Calculated properties

Formula & Symmetry & Functional & Remark & Result \\
\hline
hexagonal Ti3V2N5 & P63/mmc & r2SCAN & - & maximum local moment m_max 1.14 μB; magnetic polarization J 0.00 T; modulus of the electron spin polarization P(EF) 0.00 %; lowest energy among non-FM spin configurations, referenced to FM -120 meV per magnetic atom \\
rhombohedral HfV2O5 & R-3m & r2SCAN+U & - & maximum local moment m_max 1.55 μB; magnetic polarization J 0.00 T; lowest energy among non-FM spin configurations, referenced to FM -6 meV per magnetic atom \\
NdMnN2 & I-42d & r2SCAN & 4f moments left out & maximum local moment m_max 2.85 μB; magnetic polarization J 0.00 T; modulus of the electron spin polarization P(EF) 0.00 %; lowest energy among non-FM spin configurations, referenced to FM -161.5 meV per magnetic atom \\
triclinic K3CoFe3O8 & P1 & HSE06 & - & maximum local moment m_max 3.69 μB; magnetic polarization J 0.00 T; lowest energy among non-FM spin configurations, referenced to FM -423 meV per magnetic atom \\
Fe4Ni2Pt & P4/mmm & r2SCAN & - & maximum local moment m_max 3.18 μB; magnetic polarization J 1.85 T; modulus of the electron spin polarization P(EF) 54 %; lowest energy among non-FM spin configurations, referenced to FM 20 meV per magnetic atom \\
Ti3CTe & P4/nmm & r2SCAN+rVV10 & the magnetic order is undecided & maximum local moment m_max 0.68 μB; magnetic polarization J 0.18 T; modulus of the electron spin polarization P(EF) 4 %; lowest energy among non-FM spin configurations, referenced to FM 3 meV per magnetic atom \\
Zr2Ta2Mn3 & P3m1 & r2SCAN & - & maximum local moment m_max 3.20 μB; magnetic polarization J 0.23 T; modulus of the electron spin polarization P(EF) 10 %; lowest energy among non-FM spin configurations, referenced to FM -173 meV per magnetic atom \\
monoclinic Ba3ScInN4 & C2/c & r2SCAN+rVV10 & - & maximum local moment m_max 0.21 μB; magnetic polarization J 0.00 T; modulus of the electron spin polarization P(EF) 0.00 %; lowest energy among non-FM spin configurations, referenced to FM -30 meV per magnetic atom \\
patronite vanadium tetrasulfide & - & r2SCAN+rVV10 & - & maximum local moment m_max 0.96 μB; magnetic polarization J 0.00 T; lowest energy among non-FM spin configurations, referenced to FM -117 meV per magnetic atom \\
monoclinic CuNb2O6 & P21/c & r2SCAN & - & maximum local moment m_max 0.69 μB; magnetic polarization J 0.00 T; lowest energy among non-FM spin configurations, referenced to FM -2.9 meV per magnetic atom \\
monoclinic Rb3Fe2GaO6 & P21 & r2SCAN & - & maximum local moment m_max 3.56 μB; magnetic polarization J 0.00 T; lowest energy among non-FM spin configurations, referenced to FM -413 meV per magnetic atom \\
monoclinic Y2CoTi2N5 & C2/m & r2SCAN & - & maximum local moment m_max 2.07 μB; magnetic polarization J 0.21 T \\